Calculated properties

Compound, Case, Theory, Remark, Result
free-standing wurtzite (P6_3mc) ZnO(0001) slab with 3 cation layers, "2×2 cell, with 1 × (O²⁻ added on the positive face and O²⁻ taken off on the negative face) per 36 Å² cell", HSE06 on r²SCAN+rVV10 geometries, "not checked against measurements; rough, as the bare film leaves this phase", total-energy difference from the pristine slab per charge pair introduced at the surfaces (negative = stabilizing) 2.511 eV
Σ13 (31-40)[0001] symmetric tilt grain boundary in AlB₂-type TiB₂, -, r2SCAN, not checked against measurements, work of separation into two free surfaces 5.81 J/m2